Simulation summary

| crystal | system | theory | remark | result |
|---|---|---|---|---|
| β-silicon nitride | carbon–vacancy defect pair (C_N–V_N), charge +1, spin 1/2, on the N site with 3 Si at a mean 1.74 Å and the N site with 3 Si at a mean 1.74 Å, about C1 symmetry, nucleus: C with 3 Si at 1.82 to 1.85 Å, part of the defect and with the most spin | HSE06 | this charge is never the stable one | ¹³C isotropic hyperfine parameter a_iso 65.0 MHz; b(¹³C) (where A∥ = a + 2b) 66.7 MHz; site spin magnetisation (Voronoi-cell integration) 0.783 electrons; spin-up minus spin-down s occupation in the atom's PAW sphere 0.022 electrons; integrated p spin density inside the atomic PAW sphere 0.374 electrons |
| *SiCl2CH2CHCH2 → *SiClCH2CHCH2 + *Cl on the Co/Si-terminated CoSi(100) facet | - | harmonic transition-state theory on optB88-vdW//rev-vdW-DF2 | the same calculation in rev-vdW-DF2 missed its lab check on barriers | log10 of the forward rate constant in s⁻¹ at 200 °C 8.0; log10 of the forward rate constant in s⁻¹ at 300 °C 8.8; log10 of the forward rate constant in s⁻¹ at 400 °C 9.3; log10 of the reverse rate coefficient in s⁻¹ per surface site at 300 °C, for unit coverages of the reacting species 10.2 |